{"compound": "bare CoSi2(111) slab whose topmost trilayer is Si–Co–Si", "system": "surface Si atom (bonded to 2 Co, and to O and Cl of the adsorbate; 0.7 Å above the adsorbate-free surface's top heavy atom) beside reacted MoOCl4 (split into Cl2MoO (on Co and Si), Cl (on Si) and Cl (on Co and Si)), coverage 0.91 per nm²", "method": "r2SCAN+rVV10", "remark": "other products may be lower", "min. Si-Co bond distance [Å]": 2.24, "largest bonded Si–Co distance [Å]": 2.37, "Si(surface)-O(adsorbate) bond distance [Å]": 1.69, "Si(surface)-Cl(adsorbate) bond distance [Å]": 2.08}